DFT results

| Compound | Space group | System | Functional | Remark | Result |
|---|---|---|---|---|---|
| (100)-oriented monoclinic Mg3Pt7 surface | C2/m, no. 12 | film 20.8 angstroms in thickness | HISS | - | work function 4.19 eV |
| (110)-oriented tetragonal Pt4AuCu surface | P4/mmm, no. 123 | film 9.8 angstroms in thickness | vdW-DF3-opt2 | - | density of states within about 0.2 eV of the Fermi level 1.256 states/eV per atom |
| double perovskite MgLa2GeO6 | - | neutral missing O atom, supercell size: 30 atoms | DFT-r2SCAN | - | largest shift of a host atom 0.308 Å |
| (11-20)-oriented rhombohedral Hf2PtNiSi2 surface | R3m, no. 160 | film 4.2 angstroms in thickness | DFT-r2SCAN | - | surface energy 2.21 J/m2 |
| tetragonal Ru3IrCu2Al6 | P4/mmm, no. 123 | neutral missing Ru atom (14-fold site), supercell size: 48 atoms | BEEF-vdW | - | density of states within about 0.4 eV of the Fermi level 0.449 states/eV per atom |
| monoclinic Zr2TaSe5Te | Cm, no. 8 | two-dimensional (2D) nanosheet, layer count 1 | r²SCAN+D3(BJ)-ATM | doubtful: it includes the strain energy of another functional's geometry | formation energy -1.17 eV/atom |
| trigonal Hf3SSe3Te2 | P3m1, no. 156 | - | vdW-DF-cx | - | density of states within about 0.4 eV of the Fermi level 0.210 states/eV per atom |
| rhombohedral CaCu4P2 | R-3m, no. 166 | Pb on the Cu site (6-fold site), 1 out of 16 | BEEF-vdW | - | density of states within about 0.4 eV of the Fermi level 0.180 states/eV per atom |
| monoclinic Pd2Ge2S4TeSe | Cm, no. 8 | - | DFT-HSE06 | doubtful: it includes the strain energy of another functional's geometry | energy of mixing from PdGeS2Se and PdGeS2Te in the C2/m structure 0.969 meV/atom |
| rhombohedral Ga4BAs4Sb | R3m, no. 160 | neutral missing As atom (site 1 of 4), supercell size: 40 atoms | DFT-r2SCAN | doubtful: the moment doesn't fit the electron count, so bands are partly filled on this k-mesh | calculated gap between filled and empty levels 0.000 eV |
| (110)-oriented tetragonal ZrTi2C3 surface | I4/mmm, no. 139 | film 4.4 angstroms in thickness | PET-MAD-S 1.6 (machine-learned potential) | - | surface energy 1.87 J/m2 |
| monoclinic In6GaSb7 | C2/m, no. 12 | Zn on the In site (site 1 of 3), 1 out of 18 | DFT-r2SCAN | - | lattice constant a 13.95 Å; lattice constant b 4.248 Å; lattice constant c 12.97 Å; change in volume per atom -0.755 % |